First-principles data

monoclinic AgCNO (P21/m), two-dimensional crystal, 2 ML by HISS → ionization energy 8.70 eV
tetragonal AuNiSn4 (P4/mmm), C_i⁰, 24-atom supercell, referenced to the pure elements by vdW-DF-C09 (remark: doubtful: it includes the strain energy of another functional's geometry) → formation energy 3.21 eV
AgFeRh4AlGa (I-4m2) by GGA-PBEsol → theoretical density 10.18 g/cc, average nearest-neighbor distance 2.580 Å, unit-cell edge length a 5.954 Å, lattice parameter c 12.37 Å, average distance d_avg from Al to the 8 nearest atoms 2.615 Å, average distance d_avg from Ga to the 8 nearest atoms 2.611 Å
rhombohedral AuMg4PdPt2(10-10) surface (R-3m), t_film = 6.5 Å by BEEF-vdW → work function Φ 4.14 eV
hexagonal AgGe2La2Pd (P-6m2), V_La⁰, 24-atom supercell, referenced to the pure elements by PET-MAD-S 1.6 (machine-learned potential) → formation energy 4.45 eV
orthorhombic ordered In0.625Al0.375Sb (Amm2), Sn_Sb (site 4 of 6), on 1 of 16 sublattice sites by r²SCAN → energy of substitution 1.02 eV
hexagonal CuPt2(0001) surface (P63/mmc), t_film = 19.7 Å by r²SCAN → γ_surf 1.10 J/m^2
C40 NbSi2(11-20) surface, t_film = 6.4 Å by r²SCAN (remark: doubtful) → average DOS within approximately ±0.2 eV of the Fermi level 0.419 states/eV per atom
monoclinic Ag2FeGeSe4 (Pm), Sb_Ge, on 1 of 4 sublattice sites by r²SCAN (remark: doubtful: the moment doesn't fit the electron count, so bands are partly filled on this k-mesh) → computed highest occupied to lowest unoccupied eigenvalue gap 0.000 eV
monoclinic LaP2S7Tl2 (C2/m), Zn_Tl (3-fold site), x_Zn = 12.5% by HSE → computed largest energy gap near the Fermi level 2.663 eV, computed highest occupied to lowest unoccupied eigenvalue gap 0.000 eV
orthorhombic AlNi6Ti5 (Immm) by OFR2 → average DOS within approximately ±0.4 eV of the Fermi level 1.069 states/eV per atom
hexagonal AgHfZn (P-62m), Ag_Hf⁰, periodic cell with 27 atoms by r²SCAN-L → average DOS within approximately ±0.4 eV of the Fermi level 0.604 states/eV per atom
tetragonal Co2IrMo (P4/mmm), Ir_Mo⁰, 32-atom supercell, referenced to the pure elements by GGA-PBEsol → formation energy 1.02 eV
tetragonal FeHf6Ni(100) surface (I4/mmm), t_film = 11.2 Å by HSE → computed bandgap energy 0.00 eV
tetragonal NiP2Y(100) surface (I-4m2), t_film = 5.7 Å by LDA → work function Φ 4.11 eV
orthorhombic O3SrZr (Pnma), Ag_Zr, on 1 of 8 sublattice sites by optB86b-vdW (remark: doubtful) → total magnetic moment per cell 0.031 μ_B, highest spin moment of any atom 0.010 μ_B
rhombohedral N2ScZr (R-3m), C_N, on 1 of 14 sublattice sites by HSE → energy of substitution 1.89 eV
CuInSnSe4 (Imma) by GGA-PBEsol → formation energy -0.38 eV/atom
monoclinic AsGa7InP7 (Cm) by r²SCAN+D4 → computed largest energy gap near the Fermi level 1.749 eV, computed highest occupied to lowest unoccupied eigenvalue gap 1.749 eV
Rb5H3Cl2 (C2/m), (010) surface, 8.7 Å film by HSE12s (remark: doubtful: it includes the strain energy of another functional's geometry) → γ_surf 0.20 J/m^2
AuCaPtSr, (110)-oriented film, approximately 8 Å thick, with Ag on the outermost Au sites by HSE → computed bandgap energy 0.00 eV
tetragonal Ag2AlGaO4 (I-4), H_i⁰, 32-atom supercell, referenced to the pure elements by GGA-PBEsol → formation energy 0.16 eV
cubic Ra2Sn(110) surface (Fm-3m), t_film = 9.0 Å by r²SCAN → γ_surf 0.43 J/m^2
rhombohedral I6KNa2Sc (R3), V_I⁰ (site 2 of 2), 30-atom supercell, referenced to the pure elements by SevenNet-0 (machine-learned potential) → formation energy 1.92 eV